Simulation summary

CmOAt [P4/nmm]
functional: r2SCAN+rVV10
ΔE to next VB (same spin): 0.21 eV

trigonal GaCrVC [P-3m1]
functional: r²SCAN
gallium 4p occupation number per atom: 2.3
occupied Ga 4p band center relative to the Fermi level: -3.60 eV
carbon 2p occupation number per atom: 3.3
occupied C 2p band center relative to the Fermi level: -4.62 eV

orthorhombic ordered TiGa0.5Al2.5 [Pbam]
functional: r²SCAN
average Bader volume per Ti atom: 12.0 Å3
average Bader volume per Ga atom: 20.4 Å3
average Bader volume per Al atom: 15.7 Å3

orthorhombic Ga5Rh2Sr [Immm]
functional: r²SCAN
color coordinate L*: 81
CIELAB red-green coordinate a*: 0.00
CIE b*: 3
colour coordinate C* (CIELAB): 3

cubic SnInCu [F-43m]
functional: r²SCAN
average Bader volume per Cu atom: 16.1 Å3
average Bader volume per In atom: 22.2 Å3
average Bader volume per Sn atom: 25.7 Å3

tetragonal NiCu2AsS4 [I-42m]
functional: r²SCAN
remark: metallic, and in good metals electrons carry most of the heat
ratio of bulk modulus to shear modulus: 2.73
compressional wave velocity: 5.08 km/s
transverse wave speed c_T: 2.52 km/s
v_m: 2.83 km/s
Debye characteristic temperature: 322 K
κ_min: 0.82 W/(m·K)

trigonal Zn2EuSb2 [P-3m1]
functional: r2SCAN+rVV10
fractional change in magnetic moment per fractional change in volume: 0.00
bulk modulus under hydrostatic loading: 51.6 GPa

orthorhombic K5AsS4Br2 [Amm2]
functional: r2SCAN+rVV10 shifted to the HSE06 gap
RI (long-wavelength limit): 1.78
electronic contribution to the dielectric constant: 3.18
n(589 nm): 1.83
birefringence in the long-wavelength limit: 0.005
589 nm birefringence: 0.004
Abbe number: 23

tetragonal Ir4Sr2GeAs3 [P-4m2]
functional: r²SCAN
R(450 nm): 42 %
R(550 nm): 47 %
R(633 nm): 52 %
R(650 nm): 53 %

monoclinic Fe2Hf2Ge2C [C2/m]
functional: r2SCAN + SOC
magnetocrystalline anisotropy constant: 1.16 MJ/m³
E_MCA: 0.37 meV per magnetic atom

rhombohedral TlBiS2O8 [R-3]
functional: r²SCAN
electron band mass: 1.20 mₑ

MgScGaS4 [Pnma]
functional: r²SCAN
electron effective mass along b: 0.70 mₑ
m_e* along c: 1.1 mₑ
electron m* (∥ a): 7.5 mₑ

CaYGa3 [Cmcm]
functional: r²SCAN
g(E_F): 0.57 per eV per atom

LaAcNb2O8 [I-4]
functional: r²SCAN
electron effective mass for density of states calculations: 5.9 mₑ
conduction band effective density of states N_c at 300 K: 3.6e+20 cm^-3
energy separation to the next conduction band: 0.06 eV
effective mass of holes: 3.2 mₑ
hole DOS effective mass: 11 mₑ
valence band effective density of states N_v at 300 K: 8.7e+20 cm^-3

hexagonal Co3Sc2Si [P6_3/mmc]
functional: r²SCAN
shear modulus: 65.3 GPa
tensile modulus: 169 GPa
Poisson ratio (ν): 0.29
crystal density: 5.90 g/cm^3
bulk modulus under hydrostatic loading: 135 GPa
elastic anisotropy (universal index): 0.34

tetragonal Al4PtGe [P4/mmm]
functional: r²SCAN
average partial charge on platinum by Bader partitioning: -4.75 e
average partial charge on aluminum by Bader partitioning: 1.85 e
average partial charge on germanium by Bader partitioning: -2.64 e

monoclinic C5H4O3 [P2_1/c]
functional: r2SCAN+rVV10
C44: 8.1 GPa
C55: 18.2 GPa
C66: 12.2 GPa
C15: 12.9 GPa
C25: 5.0 GPa
C35: 4.3 GPa

Ba2SrCaPd [P4/mmm]
functional: r²SCAN
unscreened intraband plasma energy: 2.59 eV
minimum unscreened plasma energy over polarizations: 2.50 eV
lowest plasmon excitation energy: 5.03 eV
plasmonic figure of merit −ε′/ε″ at 633 nm: 0.78
percentage of solar radiation absorbed by an opaque slab: 43 %
T_lum (film thickness 10 nm): 57 %

CsNa2AgCl4 [Cmcm]
functional: r2SCAN+rVV10 shifted to the HSE06 gap
refractive index n along [100] at λ = 589 nm: 1.70
RI at 589 nm (along b): 1.69
c-axis refractive index at 589 nm: 1.69

orthorhombic Zn2MnH5 [Imm2]
functional: r²SCAN
magnitude of C_Q(Zn): 28.1 MHz
highest Zn NQR frequency: 7.71 MHz

monoclinic (H3O)Fe(H5O2)F5·2H2O [Pc]
functional: r2SCAN+U+rVV10
average volume per atom: 8.5 Å3/atom

orthorhombic Mo5W [Cmmm]
functional: r²SCAN
shear modulus: 133 GPa
tensile modulus: 345 GPa
Poisson ratio (ν): 0.30
crystal density: 11.7 g/cm^3
bulk modulus under hydrostatic loading: 281 GPa
elastic anisotropy (universal index): 0.19

tetragonal GaZnLa2 [P4/mmm]
functional: r²SCAN
electric field gradient V_zz at La: 4.04 ×10²¹ V/m²
(V_xx − V_yy)/V_zz at the La site: 0.60
magnitude of C_Q(La): 20.1 MHz
highest La NQR frequency: 4.15 MHz
electric field gradient V_zz at Zn: -0.53 ×10²¹ V/m²
(V_xx − V_yy)/V_zz at the Zn site: 0.00

LiBaGdS3 [C2/m]
functional: r²SCAN
effective mass of holes at an angle of 27° to [101]: 1.2 mₑ
effective mass of holes at an angle of 11° to [10−1]: 2.7 mₑ
m_h* along b: 3.8 mₑ